{"compound": "clean Co(0001) surface", "system": "surface Co atom (bonded to 9 Co, and to 2 C and Ru of the adsorbate; 0.1 Å above the adsorbate-free surface's top heavy atom) beside intact adsorbed tricarbonyl(1,3-cyclohexadiene)ruthenium, coverage 1.19 per nm²", "method": "RPBE ΔSCF on r2SCAN+rVV10 geometries", "remark": "its lab check passed, but had no case like this; its calibration, in a metal, may not carry over; about the mean of a spin-split line", "Co 2p3/2 core-level binding energy relative to E_F (calibrated against one experimental peak) [eV]": 778.27}
{"compound": "clean Ru(0001) surface", "system": "Co atom (bonded to 4 C and Co, and to 2 Ru of the surface; one of 2 alike) of intact adsorbed dicobalt hexacarbonyl tert-butylacetylene, coverage 0.63 per nm²", "method": "RPBE ΔSCF on r2SCAN+rVV10 geometries", "remark": "its lab check passed, but had no case like this; partly dissociated, with a bond stretched by over 18%; its calibration, in a metal, may not carry over; less sure for a transition metal in a compound", "Co 2p3/2 core-level binding energy relative to E_F (calibrated against one experimental peak) [eV]": 779.25}